[r²SCAN+rVV10] marcasite-type CoSe2: largest atomic moment = 1.11 μB, magnetisation = 0.23 T, size of the spin polarisation at Fermi level = 100 %, lead of parallel spins over the best other order = 70 meV per magnetic atom
[r²SCAN+rVV10] ZrCoNi2P in Pmmn (remark: the magnetic order is undecided): largest atomic moment = 2.07 μB, magnetisation = 0.45 T, size of the spin polarisation at Fermi level = 30 %, lead of parallel spins over the best other order = 0.0 meV per magnetic atom
[r2SCAN] CaPt3P2F2 in Pc (remark: the magnetic order is undecided): largest atomic moment = 0.07 μB, magnetisation = 0.01 T, size of the spin polarisation at Fermi level = 0.00 %, lead of parallel spins over the best other order = 0.0 meV per magnetic atom
[r²SCAN+U] Li4Pb3Ni3Nb2O16 in C2/m: largest atomic moment = 1.68 μB, magnetisation = 0.00 T, lead of parallel spins over the best other order = -3 meV per magnetic atom